Computed values

Within r2SCAN+rVV10, a single V adatom on bare InP(110) (remark: this method missed its lab check on metal adatoms; functionals disagree on its spin; one such structure, met by chance) is found to have an adsorption energy from the free atom, once it has entered or rearranged the surface of -3.902 eV. a single W adatom on one pseudomorphic layer of Ir grown on Cu(111) was studied in r2SCAN+rVV10 (remark: this method missed its lab check on metal adatoms; the added element's arrangement is assumed; one such structure, met by chance), where its adsorption energy from the free atom, once it has entered or rearranged the surface equals -6.752 eV. Within r2SCAN+rVV10, a single Co adatom on the Al(111) surface whose outermost layer is one-quarter Si (remark: this method missed its lab check on metal adatoms; the added element's arrangement is assumed; one such structure, met by chance) is found to have an adsorption energy from the free atom, once it has entered or rearranged the surface of -5.161 eV. a single Ti adatom on the Pt(100) surface was studied in r2SCAN+rVV10 (remark: this method missed its lab check on metal adatoms; one such structure, met by chance), where its adsorption energy from the free atom, once it has entered or rearranged the surface equals -7.821 eV. Within PBEsol, a single Ta adatom at an A step (with a square microfacet) of Ti(0001) (remark: the same calculation in r2SCAN+rVV10 missed its lab check on metal adatoms; one such structure, met by chance) is found to have an adsorption energy from the free atom, once it has entered or rearranged the surface of -8.097 eV. Within RPBE, a single Nb atom adsorbed at a close-packed step of Ni(100) (remark: the same calculation in r2SCAN+rVV10 missed its lab check on metal adatoms; one such structure, met by chance) is found to have an adsorption energy from the free atom, once it has entered or rearranged the surface of -6.584 eV. a single Mo adatom at a B step (with a triangular microfacet) of Mg(0001) was studied in r2SCAN+rVV10 (remark: this method missed its lab check on metal adatoms; functionals disagree on its spin; one such structure, met by chance), where its adsorption energy from the free atom, once it has entered or rearranged the surface equals -3.493 eV. a single Nb adatom on θ-TaN(0001), with a full layer of NH in the places of the next N was studied in rev-vdW-DF2 (remark: the same calculation in r2SCAN+rVV10 missed its lab check on metal adatoms; an idealized termination; one such structure, met by chance), where its adsorption energy from the free atom, once it has entered or rearranged the surface equals -7.306 eV. a single Ta adatom on monolayer MoSe2 was studied in r2SCAN+rVV10 (remark: this method missed its lab check on metal adatoms; one such structure, met by chance), where its adsorption energy from the free atom, once it has entered or rearranged the surface equals -5.301 eV.